Computed values

Rb<sub>2</sub>NaRhI<sub>4</sub>Br<sub>2</sub> (C2/m, no. 12), at 2 GPa by r²SCAN → static dielectric constant 8.4
Be<sub>6</sub>S<sub>5</sub>O (P31m, no. 157), +1.6% biaxial strain in the (0001) plane by r2SCAN+D3(BJ) → static dielectric constant 7.9
GaAsS4 (I-4), on the lattice of InAsS4 by r2SCAN+D4 → static dielectric constant 8.1
ScInS<sub>2</sub> (scandium indium sulfide) (P6<sub>3</sub>/mmc, no. 194) by N12 → static dielectric constant 50.7
Ba<sub>3</sub>B<sub>2</sub>Hf<sub>3</sub>O<sub>12</sub> (P-62m, no. 189) by PBEsol → static dielectric constant 21.4
Li-Ti-Rh-Pb compound LiTiRhPb (F-43m, no. 216), +0.5% uniaxial strain along [001] by r²SCAN → static dielectric constant 35.1
NaLuS2 (R-3m) by r²SCAN → static dielectric constant 12.1
Mg<sub>2</sub>Bi<sub>2</sub>S<sub>4</sub>BrCl (Cm, no. 8) by r²SCAN → static dielectric constant 20.6
Ba<sub>2</sub>AuP (barium gold phosphide) (R-3m, no. 166) by PBEsol (remark: doubtful) → static dielectric constant 20.1
Rb<sub>2</sub>PbZn<sub>2</sub>S<sub>4</sub> (rubidium lead zinc sulfide) (C2/m, no. 12) by PBEsol → static dielectric constant 16.2
RbLiGeF6 (P312) by r2SCAN+D3(BJ)-ATM → static dielectric constant 4.7
rock-salt MgSe (Fm-3m) by PBEsol → static dielectric constant 17.5
KAgAl<sub>2</sub>S<sub>4</sub> (potassium silver aluminum sulfide) (I-42m, no. 121) by r²SCAN → static dielectric constant 7.5
Ca2SeS (R-3m) by PBEsol → static dielectric constant 11.9
YAl2N3 (Imm2) by PBEsol → static dielectric constant 11.6
Be<sub>2</sub>ZnCdTe<sub>4</sub> (beryllium zinc cadmium telluride) (Pm, no. 6) by r2SCAN+D3(BJ)-ATM → static dielectric constant 9.6
K2HfH6 (P-62m) by r²SCAN → static dielectric constant 6.9
BeCuP (F-43m) by PBEsol → static dielectric constant 20.7
SrAg<sub>2</sub>Te<sub>2</sub> (strontium silver telluride) (P-3m1, no. 164) by LDA (remark: doubtful) → static dielectric constant 14.5
Cs2HgGeS4 (C2) by PBEsol → static dielectric constant 12.1
KAuI2 (C2/m), on the lattice of TlAuI2 by PBEsol → static dielectric constant 6.3
Na<sub>3</sub>AlAsP (C2/m, no. 12) by r²SCAN → static dielectric constant 16.2
BaAu<sub>2</sub>O<sub>4</sub> (barium gold oxide) (I4<sub>1</sub>/a, no. 88), +1.2% uniaxial strain along [001] by r²SCAN → static dielectric constant 10.2
RaMgPH (P3m1, no. 156) by PBEsol → static dielectric constant 15.2
SrInClBr<sub>2</sub> (P2<sub>1</sub>/m, no. 11), +1.2% biaxial strain in the (001) plane by r²SCAN → static dielectric constant 10.6
Ba2AlNbO6 (Fm-3m), at 1.5 GPa by PBEsol → static dielectric constant 25.1
Sr<sub>4</sub>As<sub>2</sub>ClBr (P2/m, no. 10), +1% biaxial strain in the (100) plane by r²SCAN → static dielectric constant 13.3
MgZn3SeTe3 (R3m) by r²SCAN → static dielectric constant 9.5
MgZn2Sc2O6 (R3m) by PBEsol → static dielectric constant 15.1
RbCdYBr<sub>5</sub>Cl (P1, no. 1), -1% uniaxial strain along [001] by PBEsol → static dielectric constant 7.4
Na<sub>2</sub>Ga<sub>2</sub>OSe<sub>3</sub> (C2, no. 5), +0.5% uniaxial strain along [010] by r²SCAN → static dielectric constant 10.2
CaLaZnTaO<sub>6</sub> (Cm, no. 8) by PBEsol → static dielectric constant 60.5